Crystal  Symmetry  Functional  Result  measured
CsCuPSe2Te  #14  hybrid DFT (HSE06)  calculated minimum direct band gap 2.24 eV; bandgap calculated with spin–orbit coupling (SOC) 1.96 eV  -
zinc-blende InSb  F-43m  hybrid DFT (HSE06)  calculated minimum direct band gap 0.37 eV  band gap = 0.18 eV (sphalerite, at Γ)
ilmenite CdO3Sn  -  HSE06+D3  calculated minimum direct band gap 3.04 eV; calculated density 7.31 g/cm^3; formation energy with respect to competing phases 2 meV atom⁻¹  band gap = 3.07 eV (ilmenite); CdO3Sn (perovskite type, Pnma): density = 7.615 g/cm³ (X-ray cell volume)
ordered Cs2ZnSn0.5Ge0.5Te4  #9  hybrid DFT (HSE06)  calculated minimum direct band gap 1.27 eV; bandgap calculated with spin–orbit coupling (SOC) 1.13 eV  -